Compound & Space group & Method & Remark & d(log moment)/d(log volume) & Bulk modulus of elasticity [GPa] \\
\hline
MnFeP2 (manganese iron phosphide) & Pmc21, no. 26 & r²SCAN & - & 2.28 & 145 \\
Sm2Mn12P7 (samarium manganese phosphide) & P-6, no. 174 & r²SCAN & 4f moments left out & 1.16 & 88.5 \\
AuCrTe4 (gold chromium telluride) & P2/m, no. 10 & r2SCAN+rVV10 & - & 0.38 & 34.2 \\
Ca-La-Y compound CaLa8Y2 & C2/m, no. 12 & r²SCAN & - & 3.11 & 23.7 \\
Co-Pt compound CoPt5 & C2/m, no. 12 & r²SCAN & - & 0.45 & 249 \\
BaCuMnSe3 & P21/m & r²SCAN & - & 0.51 & 43.2 \\
Zr6Co5Ru & Cmmm & r²SCAN & - & 1.81 & 141 \\
Ti-Co compound Ti2Co & I4/mmm, no. 139 & r²SCAN & - & 2.27 & 138 \\